crystal & symmetry & method & remark & enthalpy of formation [eV/atom] \\
\hline
ScFeBC & P4mm & DFT-PBEsol & - & -0.24 \\
Ta$_{2}$SiC & P4/mmm, #123 & DFT-PBEsol & - & 0.08 \\
InSbSeTe$_{2}$ & Imm2, #44 & DFT (r2SCAN) & doubtful: it includes the strain energy of another functional's geometry & -0.13 \\
Al$_{4}$C$_{2}$Sn & R3m, #160 & DFT (LDA) & - & 0.08 \\